DFT-PBEsol run on alpha-GeTe (R3m), (11-20) surface, 6.2 Å film finished: ionization energy = 4.77 eV
DFT-HSE06 run on SnPb2Se2Te(100) (Imm2), d_slab = 6.5 Å (remark: doubtful: the step to a band edge, which was taken from another method's bands, may not hold here) finished: calculated band gap = 0.21 eV
DFT-PBE run on ReMoS2Te2 (Cm), sheet, 1-layer (remark: doubtful) finished: work function = 3.96 eV
PBE+D3 run on ordered GaTe0.5Se0.5 (P-6m2) (remark: doubtful: it includes the strain energy of another functional's geometry) finished: formation energy = -0.48 eV/atom
HSE06@PBE run on Bi2TaSbO8 (Cm) finished: calculated band gap = 4.15 eV
vdW-DF2 run on AlPS3, sheet (remark: doubtful) finished: density of states within about 0.4 eV of the Fermi level = 0.480 states/eV per atom
DFT-r2SCAN run on LiPdAl2 (Fm-3m), Mn substituting for Li, 1 in 8 (remark: doubtful) finished: substitution energy = 0.88 eV
DFT-PBE run on TaSiC2 (P63mc), Ta_Si[0], 32-atom supercell, elemental reference states finished: formation energy = 0.15 eV
optB88-vdW run on rucklidgeite (PbBi2Te4) (R-3m), sheet, 2 layers finished: cleavage energy = 0.36 J/m2
PBE+D3 run on SnMgO2 (P4/nmm), (100) surface, 7.8 Å film (remark: doubtful: it includes the strain energy of another functional's geometry) finished: surface energy = 1.21 J/m2
PBE+D3(BJ) run on GaIn3Te2Se2 (P3m1), P_Se (next to 3 Ga), 1/8 substitution finished: lattice constant a = 4.108 Å, lattice constant c = 16.44 Å, mean distance from the doped site to its 3 nearest neighbours = 2.431 Å, change in volume per atom = -2.000 %
revPBE run on Cu2Sc (I4/mmm), Ag_Cu, 1/18 substitution finished: density of states within about 0.4 eV of the Fermi level = 0.398 states/eV per atom